Calculated properties

| Crystal | System | Theory | Remark | Result |
|---|---|---|---|---|
| thermal ALD of CuAl2 on Al-terminated θ-CuAl2(001) from Cu(P(CH3)3)(acac), then Al(CH3)2Cl, then H2 | doses: 10 Pa for 2 s then 100 Pa for 10 s then 100 Pa for 10 s, with 5 s purges, acac: acetylacetonate | a mean-field microkinetic model on rev-vdW-DF2 (worse than guessing on published processes) | this model missed its lab check; the precursor already loosens a ligand as it lands; the model has no sink for the precursor's carbon, so any that stays limits growth; saturation is unsure, as dense layers rebuild the surface; no growth of CuAl2, with solid Al2O3 favoured; that may be false, as this functional puts deposition too far uphill; not yet steady | net number of Al atoms deposited per unit area per cycle at 100 °C -0.0092 atoms/nm²; net number of Cu atoms deposited per unit area per cycle at 100 °C 0.026 atoms/nm²; net number of Al atoms deposited per unit area per cycle at 200 °C -0.066 atoms/nm²; net number of Cu atoms deposited per unit area per cycle at 200 °C -0.029 atoms/nm² |
| thermal ALD of TiAl on Al-terminated γ-TiAl(110) from TiI4, then Al(N(CH3)2)3, then H2 | doses: 10 Pa for 2 s then 100 Pa for 10 s then 100 Pa for 10 s, with 5 s purges | a mean-field microkinetic model on optB88-vdW//rev-vdW-DF2 (worse than guessing on published processes) | this model missed its lab check; saturation is unsure, as dense layers rebuild the surface; no growth of TiAl, with solid TiC favoured; that may be false, as this functional puts deposition too far uphill | net number of Al atoms deposited per unit area per cycle at 300 °C 0.00 atoms/nm²; net number of Ti atoms deposited per unit area per cycle at 300 °C 0.00 atoms/nm² |
| thermal ALD of Al3Sc on Al/Sc-terminated Al3Sc(111) from Sc(MeCp)3, then Al(C2H5)3 | doses: 10 Pa for 2 s then 100 Pa for 10 s, with 5 s purges | a mean-field microkinetic model on rev-vdW-DF2 (worse than guessing on published processes) | this model missed its lab check; growth from the precursor alone may be false; the precursor already loosens a ligand as it lands; the model has no sink for the precursor's carbon, so any that stays limits growth; no growth of Al3Sc, with solid C favoured; that may be false, as this functional puts deposition too far uphill | net number of Al atoms deposited per unit area per cycle at 100 °C 0.00 atoms/nm²; net number of Sc atoms deposited per unit area per cycle at 100 °C 0.00 atoms/nm²; net number of Al atoms deposited per unit area per cycle at 200 °C 0.00 atoms/nm²; net number of Sc atoms deposited per unit area per cycle at 200 °C 0.00 atoms/nm² |
| thermal-mode ALD of Al$_3$Ta, step 1 TaI$_5$, step 2 AlH(CH$_3$)$_2$, on the Al-terminated Al$_3$Ta(110) growth surface | doses: 10 Pa for 2 s then 100 Pa for 10 s, with 5 s purges | a mean-field microkinetic model on r2SCAN+rVV10//rev-vdW-DF2 (worse than guessing on published processes) | this model missed its lab check; growth from the precursor alone may be false; no growth of Al3Ta, with solid TaC favoured; that may be false, as this functional puts deposition too far uphill | net number of Al atoms deposited per unit area per cycle at 100 °C 0.00 atoms/nm²; net number of Ta atoms deposited per unit area per cycle at 100 °C 0.00 atoms/nm² |
| thermal ALD of RuAl on Al-terminated RuAl(100) from Ru(acac)3, then Al(N(CH3)2)3, then H2 | doses: 10 Pa for 2 s then 100 Pa for 10 s then 100 Pa for 10 s, with 5 s purges, acac: acetylacetonate | a mean-field microkinetic model on rev-vdW-DF2 (worse than guessing on published processes) | this model missed its lab check; the model has no sink for the precursor's carbon, so any that stays limits growth; saturation is unsure, as dense layers rebuild the surface; no growth of RuAl, with solid C favoured; that may be false, as this functional puts deposition too far uphill; not yet steady | net number of Al atoms deposited per unit area per cycle at 100 °C 0.00 atoms/nm²; net number of Ru atoms deposited per unit area per cycle at 100 °C 0.012 atoms/nm² |
| thermal ALD of Al3Ti on Al-terminated Al3Ti(110) from Ti(CH3)2Cp2, then Al(CH3)3, then H2 | doses: 10 Pa for 2 s then 100 Pa for 10 s then 100 Pa for 10 s, with 5 s purges | a mean-field microkinetic model on r2SCAN+rVV10//rev-vdW-DF2 (worse than guessing on published processes) | this model missed its lab check; the model has no sink for the precursor's carbon, so any that stays limits growth; saturation is unsure, as dense layers rebuild the surface; the cycles deposit an excess of the co-reactant's metal, with solid C favoured; the co-reactant alone keeps depositing its own metal | net number of Al atoms deposited per unit area per cycle at 400 °C 51 atoms/nm²; net number of Ti atoms deposited per unit area per cycle at 400 °C 0.020 atoms/nm² |
| thermal ALD of RhAl on Al/Rh-terminated RhAl(110) from RhH(PF3)4, then AlH(CH3)2 | doses: 10 Pa for 2 s then 100 Pa for 10 s, with 5 s purges | a mean-field microkinetic model on rev-vdW-DF2 (worse than guessing on published processes) | this model missed its lab check; growth from the precursor alone may be false; saturation is unsure, as dense layers rebuild the surface; the cycles deposit an excess of the co-reactant's metal, with solid C favoured; the co-reactant alone keeps depositing its own metal | net number of Al atoms deposited per unit area per cycle at 300 °C 25 atoms/nm²; net number of Rh atoms deposited per unit area per cycle at 300 °C 0.00 atoms/nm²; net number of Al atoms deposited per unit area per cycle at 400 °C 980 atoms/nm²; net number of Rh atoms deposited per unit area per cycle at 400 °C 0.00 atoms/nm² |